{"formula": "BaIr₂In₈", "sg": "C2/m", "xc": "r2SCAN", "ΔH_f [eV atom⁻¹]": -0.30}
{"formula": "RuPdCuGe", "sg": "F4̄3m", "xc": "r2SCAN", "ΔH_f [eV atom⁻¹]": -0.17}
{"formula": "MgRh2", "sg": "P63/mmc", "xc": "r2SCAN", "ΔH_f [eV atom⁻¹]": -0.31}
{"formula": "ScHfAu₄", "sg": "C2/m", "xc": "r2SCAN", "ΔH_f [eV atom⁻¹]": -0.77}
{"formula": "ordered Ba₀.₅Ca₀.₅Pt₄B", "sg": "P6/mmm", "xc": "r2SCAN", "ΔH_f [eV atom⁻¹]": -0.72}
{"formula": "Pd5HgSe", "sg": "P4/mmm", "xc": "r2SCAN", "ΔH_f [eV atom⁻¹]": -0.23}
{"formula": "Co₂NiInC", "sg": "P4/mmm", "xc": "r2SCAN", "ΔH_f [eV atom⁻¹]": 0.06}
{"formula": "Sr₂ZnBiN", "sg": "P4/mmm", "xc": "r2SCAN", "ΔH_f [eV atom⁻¹]": -0.71}
{"formula": "Y6N5F", "sg": "C2/m", "xc": "r2SCAN", "ΔH_f [eV atom⁻¹]": -2.11}
{"formula": "Sr3MoN4", "sg": "Pmn21", "xc": "r2SCAN", "ΔH_f [eV atom⁻¹]": -1.06}
{"formula": "NdGdH₂Cl₄", "sg": "P6̄m2", "xc": "r2SCAN+rVV10", "ΔH_f [eV atom⁻¹]": -2.09}
{"formula": "C₁₂H₂₃BrO₃", "sg": "P1̄", "xc": "r2SCAN+rVV10", "ΔH_f [eV atom⁻¹]": -0.28}